DFT results

formula, symmetry, theory, result
Ba₃Mn₂O₁₂Ta₂, "Pn3̄m, #224", r2SCAN+U, shear modulus 125 GPa; Young's modulus 304 GPa
C₃NNb₄, "R3̄m, #166", r²SCAN, volume 11.1 Å³/atom
C₆N₆O₃, "P2₁, #4", G0W0 from r2SCAN, "calculated excess of the least direct gap over the band gap by G0W0, before the exciton 0.11 eV"
Fe3GaO6, R32, r2SCAN+U, density 5.52 g/cm³; energy above competing phases 9 meV/atom